* am-InGaZnO₄, Zn atom (bonded to 4 O; 2.44 Å from the defect) at interstitial H (charge -1; as a hydroxyl; nearest metals Zn at 2.4 Å, Zn at 2.4 Å, Zn at 2.5 Å, In at 2.7 Å and Ga at 2.8 Å): DFT (r2SCAN) (remark: such values missed their lab check; a learned potential made the glass; metals trap two of the electrons, and in HSE06 such forms are almost never as stable as charge +1; includes a lasting rearrangement of the glass) quadrupole coupling C_Q of ⁶⁷Zn 18.3 MHz, field-gradient asymmetry η 0.61